Calculated properties

Mo13Ta3 [#221] was studied in GGA-PBEsol, where its elastic constant C12 equals 160.6 GPa, its elastic constant C44 equals 104.8 GPa and its highest zone-centre vibration of the computed cell equals 262.1 cm⁻¹. Within r²SCAN, a thin (11-20)-oriented layer of In2O6SnSr (film thickness ~11 Å, plane indexed on the ordered lattice, S replacing the outermost O atoms) is found to have an electron affinity of 4.6 eV. Within r²SCAN, Au4CeZn2 [#139] is found to have a density of states within about 0.4 eV of the Fermi level of 0.522 states/eV per atom, a spin polarisation near the Fermi level of 30.85 % and a largest spin moment on one atom of 0.890 μB. Te substituting for Cl in Cs2TlTiCl6 [R-3] (1 in 18) was studied in LDA, where its net spin moment of the cell equals 2 μB and its largest spin moment on one atom equals 0.722 μB. A 2D form of 1T-tantalum disulfide (5-layer slab) was studied in rVV10, where its density of states within about 0.2 eV of the Fermi level equals 0.532 states/eV per atom. Within GGA-PBEsol, a neutral B-on-Ir antisite in Ba2Ir2BGe2 [C2/m] (28-atom cell) is found to have a density of states within about 0.4 eV of the Fermi level of 0.352 states/eV per atom. A Cd-for-Au substitution (Cd_Au) in AuGa4Ge3Sr2 [#115] (site fraction 1/4) was studied in r²SCAN, where its substitution energy equals 0.8 eV. Within GGA-PBEsol, a Se-for-Sb substitution (Se_Sb) (next to 4 Ga) in Al2Ga3P3Sb2 [#160] (site fraction 1/8) is found to have a substitution energy of -0.4 eV. Within r²SCAN, an AlLaMgPd2(100) slab [#129] (film thickness 10.7 Å) is found to have a surface energy of 1.1 J/m2. A (001) film of CoNi2 (about 10 Å thick, with Pt for the outermost Ni) was studied in GGA-PBEsol, where its mean distance to the nearest neighbour equals 2.441 Å, its height between the outermost atoms equals 8.916 Å and its distance from a replaced site to the nearest atom of the rest of the film equals 2.458 Å. Within GGA-PBEsol, CuO5Ti2 [#15] (remark: doubtful) is found to have a calculated widest gap near the Fermi level of 0.756 eV. The (100) surface of TiAuAl [I4mm] (8.8 Å film) was studied in MACE-MPA-0 (machine-learned potential), where its surface energy equals 1.5 J/m2. gadolinium tantalate (GdTaO4) [#13] was studied in HISS, where its calculated widest gap near the Fermi level equals 6.576 eV, its calculated gap between filled and empty levels equals 6.576 eV and its largest spin moment on one atom equals 6.936 μB. Within HSE, Pd11SiIn4 [C2] (far pair) (remark: doubtful: it includes the strain energy of another functional's geometry) is found to have an interaction energy of the pair (negative for attraction) of -0.209 eV. A neutral Ga-on-Mg antisite (next to 12 Mg) in Mg14GaSn [P-6m2] (32-atom cell, from the pure elements) was studied in r²SCAN, where its formation energy equals -0.4 eV. a vacancy-ordered double perovskite rubidium hexabromopalladate(110) slab (film thickness 10.9 Å) was studied in GGA-PBEsol, where its surface energy equals 0.1 J/m2. Within EAM (force field), the (100) surface of Co2PtNi8 [C2/m] (6.1 Å film) is found to have a surface energy of 2.2 J/m2. CoCrNiPt [#47] was studied in HSE, where its calculated band gap equals 0.0 eV. Within HSE, a thin (001)-oriented layer of Pt3V (t_film ≈ 9 Å, surface ∥ parent {0001}_hex, Pd replacing the outermost Pt) is found to have a calculated band gap of 0.0 eV. A Mg-for-Zn substitution (Mg_Zn) (12-fold site) in Pd4YZn8 [#12] (site fraction 1/16) was studied in HSE, where its density of states within about 0.4 eV of the Fermi level equals 0.369 states/eV per atom. an AsO4Pd(110) slab [#109] (film thickness 4.6 Å) was studied in r²SCAN, where its mean distance to the nearest neighbour equals 1.794 Å, its distance between the film's outermost nuclei equals 4.128 Å and its shortest distance between two atoms equals 1.717 Å. A neutral As vacancy (V_As) in AsScSeY [#160] (28 atoms per supercell) was studied in LDA, where its density of states within about 0.4 eV of the Fermi level equals 0.536 states/eV per atom. Within MACE-MPA-0 (machine-learned potential), Be3CdSe3Te3Zn2 [#157] is found to have a shear modulus (Hill average) of 28.52 GPa, a Young's modulus (Hill average) of 73.49 GPa, a highest zone-centre vibration of the computed cell of 477.7 cm⁻¹, an energy of mixing from BeCdSeTe and BeZnSeTe in the P3m1 structure of -1.304 meV/atom, a Poisson's ratio (Hill average) of 0.288 and a longitudinal speed of sound in a polycrystal of 4.346 km/s. CdCo6Si3Zn2 [#65] was studied in LDA, where its density of states within about 0.4 eV of the Fermi level equals 0.559 states/eV per atom.